We ran transition-state theory on r²SCAN-D4//PBE0-D3(BJ) on the gas-phase reaction Y(OMe)3 → YH(OMe)2 + HCHO (remark: not checked against measurements; the saddle lies below the separated products) and found that its log10(k∞/s⁻¹) at 200 °C is -12.0, its log10(k∞/s⁻¹) at 300 °C is -6.6 and its log10(k∞/s⁻¹) at 400 °C is -2.9. When the gas-phase reaction HfEt(OMe)3 → HfH(OMe)3 + C2H4 is calculated with transition-state theory on ωB97M-V//PBE0-D3(BJ) (remark: not checked against measurements), the log10(k∞/s⁻¹) at 300 °C is -1.3 and the log10(k∞/s⁻¹) at 400 °C is 0.8. We ran transition-state theory on CCSD(T)//PBE0-D3(BJ) on the gas-phase reaction AlH2(SiH3) → AlH + SiH4 (remark: not checked against measurements) and found that its log10(k∞/s⁻¹) at 400 °C is -1.5.